Calculated properties

With PBEsol, we obtain for Ti6Si6C11As (Cm) (pair in the far arrangement) a shortest As–As distance of 5.756 Å.

With r2SCAN, we obtain for Si9C8As (Cm) (pair arrangement: intermediate) a shortest As–As distance of 4.442 Å.